{"formula": "VSi₂ (vanadium disilicide)", "sg": "P6₂22", "case": "off-center F on the V site", "xc": "r²SCAN", "remark": "another form has nearly the same energy", "relaxation volume (243-site supercell) [Å³]": 5.4, "distance from the defect atom to the nearest Si atom [Å]": 1.76, "displacement of the F defect atom from the center of its site [Å]": 1.10, "Bader charge of the F defect atom [e]": -0.96}
{"formula": "zinc-blende SiGe", "sg": "F-43m", "case": "Ga on Si's site next to a vacancy of Si, an ordered alloy, in its lowest form at each charge", "xc": "r²SCAN", "remark": "not checked against measurements", "relaxation volume (charge 0) [Å³]": -8.7, "slope of the formation energy with tensile biaxial strain in the (001) plane (charge 0, minimum over orientations) [meV/%]": 22, "slope of the formation energy with tensile biaxial strain in the (001) plane (charge 0, maximum over orientations) [meV/%]": 132, "slope of the formation energy with tensile strain under uniaxial stress along [110] (charge 0, minimum over orientations) [meV/%]": -15, "slope of the formation energy with tensile strain under uniaxial stress along [110] (charge 0, maximum over orientations) [meV/%]": 113}
{"formula": "monoclinic gallium oxide", "case": "Be replacing Ga, energetically preferred configuration in each charge state", "xc": "DD-r²SCAN", "remark": "not checked against measurements", "relaxation volume (charge 0) [Å³]": -6.0}
{"formula": "α-alumina", "sg": "R-3c", "case": "oxygen–aluminum divacancy, energetically preferred configuration in each charge state", "xc": "r²SCAN", "remark": "not checked against measurements", "relaxation volume (charge +1, Fermi level at the valence band top) [Å³]": 3.6, "relaxation volume (charge +1, Fermi level at the conduction band bottom) [Å³]": 11.6}
{"formula": "MoSi₂ (molybdenum disilicide)", "sg": "I4/mmm", "case": "off-center O on the Mo site", "xc": "r²SCAN", "relaxation volume (225-site supercell) [Å³]": 1.2, "distance from the defect atom to the nearest Si atom [Å]": 1.69, "displacement of the O defect atom from the center of its site [Å]": 1.27, "Bader charge of the O defect atom [e]": -1.75}
{"formula": "body-centered cubic molybdenum", "case": "He interstitial, lowest-energy structure on the migration pathway", "xc": "r²SCAN", "remark": "the same calculation in PBEsol missed its lab check", "relaxation volume [Å³]": 6.2}
{"formula": "wurtzite AlN", "sg": "P63mc", "case": "Si on Al's site next to interstitial N, in its lowest form at each charge", "xc": "DD-r²SCAN", "remark": "not checked against measurements", "relaxation volume (charge +1, Fermi level at the valence band top) [Å³]": 7.2, "relaxation volume (charge +1, Fermi level at the conduction band bottom) [Å³]": 14.2, "slope of the formation energy with tensile biaxial strain in the (001) plane (charge +1, Fermi level at the valence band top) [meV/%]": -119, "slope of the formation energy with tensile strain under uniaxial stress along [100] (charge +1, Fermi level at the valence band top, minimum over orientations) [meV/%]": -91, "slope of the formation energy with tensile strain under uniaxial stress along [100] (charge +1, Fermi level at the valence band top, maximum over orientations) [meV/%]": 55}
{"formula": "W (tungsten)", "sg": "Im-3m", "case": "O interstitial migration, at the highest-energy saddle point for 3D diffusion, O coordinated by 5 W", "xc": "r²SCAN", "remark": "rough, from a coarse k-mesh", "relaxation volume [Å³]": 8.8}